At the r2SCAN level, Fe4NiTi5 (#123) shows a product of resistivity and electron mean free path along the least favourable axis of 19.5 ×10⁻¹⁶ Ω m² and a spin polarization of the current of 46 %. According to r2SCAN, Cr5Fe2MnNb4 (#38) has a product of resistivity and electron mean free path along the least favourable axis of 29.7 ×10⁻¹⁶ Ω m² and a spin polarization of the current of 4 %.